2×1-reconstructed Si0.5Ge0.5(100) surface, one H per dimer atom, etch step (*Si)2(*SiH)GeF + HF(g) + H2O(g) → (*Si)(*SiH)GeF2 + *SiH + H2O(g) (HF breaking the Ge-Si back bond, with H2O as the proton's relay), at a site where one Ge atom starts bonded to F at 1.76, Si at 2.40, Si at 2.41, Si at 2.45 Å, 1.22 nm² cell
functional: r2SCAN+rVV10
remark: one random arrangement of the alloy; other bonds change too
Ge-F distance of the newly formed bond in the product: 1.74 Å
Si-H distance of the newly formed bond in the product: 1.49 Å